Computed values

Task: estimate the r2SCAN+rVV10 result for Fe(110)/GeO2(100) (rutile structure).
Answer: metal–substrate distance 0.999 angstrom

Task: estimate the r2SCAN+rVV10 with HSE06 band edges result for P3121 GeO2(10-10) on P63/mmc WSe2(0001).
Answer: VBO (GeO2 relative to WSe2) -4.09 eV and CBO (GeO2 relative to WSe2) -0.0770 eV